First-principles data

formula  space group  theory  result
C$_{11}$H$_{21}$O$_{2}$P  P$\bar{1}$  r²SCAN+rVV10  K/μ 2.02; longitudinal wave speed c$_{L}$ 3.75 km s⁻¹; transverse acoustic velocity 2.05 km s⁻¹; Debye sound velocity v$_{D}$ 2.28 km s⁻¹; characteristic Debye temperature Θ 336 K; κ$_{ph}$,min 1.1 W/(m K)
CuPt$_{3}$O$_{6}$  Cmmm  r²SCAN+U  worst-axis ρ$_{0λ}$ 128 ×10⁻¹⁶ Ω m²; spin polarization P of the electric current -25 %
CaNiGeSi2  I4mm  r²SCAN  calculated E$_{gap}$ 0.00 eV
YSc5Zn6  Immm  r²SCAN  free-carrier plasma frequency 3.85 eV; root-mean-square Fermi velocity 3.80 ×10⁵ m/s; resistivity–mean free path product (ρλ) 13.6 ×10⁻¹⁶ Ω m²; lowest plasma frequency ω$_{p}$ 3.36 eV; max. plasma freq. 4.10 eV; ρ$_{0λ}$ along the best axis 12.5 ×10⁻¹⁶ Ω m²